Al1 In3 N4 in #160 / WC / formation enthalpy: -0.44 eV atom⁻¹
Mg14ZnSn in Amm2 / PET-OMat-S (machine-learned potential) / formation enthalpy: -0.02 eV atom⁻¹
O5 Si1 W1 in #107 / DFT-PBE / formation enthalpy: -2.19 eV atom⁻¹
Mg1 S3 Sn1 in #1 / AM05 / formation enthalpy: -0.64 eV atom⁻¹
Ga1 O3 Sc1 in #194 / DFT (LDA) / formation enthalpy: -3.05 eV atom⁻¹
As3 Nb4 P1 in #1, P1 ordering, 44% unlike pairs / r²SCAN+D3(BJ)-ATM (remark: doubtful: it includes the strain energy of another functional's geometry) / formation enthalpy: -0.90 eV atom⁻¹
YScAl2O6 in Imm2 / DFT-PBEsol / formation enthalpy: -3.38 eV atom⁻¹
Co3 Fe2 Ni3 in #115 / DFT-PBEsol (remark: doubtful: it includes the strain energy of another functional's geometry) / formation enthalpy: -0.03 eV atom⁻¹
O2 Pb1 Te1 Ti1 in #25 / DFT-PBEsol / formation enthalpy: -1.53 eV atom⁻¹
Al2 P3 Sb1 in #156 / DFT-PBE / formation enthalpy: -0.21 eV atom⁻¹
WSe2, sheet / DFT (LDA) / formation enthalpy: -0.56 eV atom⁻¹
Br1 I1 Tl2 in #123 / DFT-PBEsol / formation enthalpy: -0.80 eV atom⁻¹